Task: estimate the DFT (LDA) result for monoclinic Ge4OS3 (Pm) (under uniaxial strain of -1.6% in the [010] direction).
Answer: calculated band gap 0.8 eV

Task: estimate the PBE+U result for NaGdCl4 (P-1).
Answer: lattice constant a 6.817 Å, lattice constant b 6.864 Å and lattice constant c 7.108 Å

Task: estimate the SCAN result for trigonal LaYTe3 (P3m1).
Answer: calculated smallest direct gap 1.279 eV

Q: What does r2SCAN+rVV10 give for Pt6GaSb (P4/mmm) (remark: doubtful: it includes the strain energy of another functional's geometry)?
A: The energy of formation is -0.3 eV per atom.